Calculated properties

Compound	System	Theory	Remark	Result
α-cristobalite SiO2(101) with 4.9 single silanols per nm²	reaction O-Hf(C5H5)(NMe2)2* + O → O-HfO(C5H5)(NMe2)* + NMe2 (ligand's substitution by a radical; following O-H* + HfCp(NMe2)3 → O-Hf(C5H5)(NMe2)2* + HNMe2; the grafted Hf is bonded to one O of the surface), 1.63 nm² cell	RPBE//r²SCAN+rVV10	not checked against measurements	reaction energy from separated reactants to separated products -2.96 eV
wurtzite GaN	In_Ga-Li_Ga pair, charge -2, Cs symmetry, local vibrational mode: the 3rd highest of 9, mostly of atoms other than the defect's Li	PBEsol at r²SCAN's lattice	may lie within the host's longitudinal optical band	harmonic frequency 726 cm-1
amorphous In-Ga-O with In:Ga = 1:5	O atom (bonded to 3 Ga; 2.85 Å from the defect) at interstitial H (charge +1; as a hydroxyl; nearest metals Ga at 2.3 Å, Ga at 2.5 Å, Ga at 2.6 Å, Ga at 3.0 Å and Ga at 3.2 Å)	r2SCAN	such values missed their lab check; a learned potential made the glass	electric quadrupole coupling constant C_Q of the O-17 nucleus 5.49 MHz; η_Q 0.65
monoclinic ZrO2	Sc_Zr, M_tot = 1 μ_B at q = 0, M_tot = 0 μ_B at q = -1	HSE06	the same atoms are lower as another defect; from an extrapolated curve; such values missed their lab check	energy released on relaxing charge state 0 from the equilibrium geometry of charge state -1 to its own 1.09 eV; Huang–Rhys S of the final charge state 0 after a vertical transition at the geometry of charge state -1 27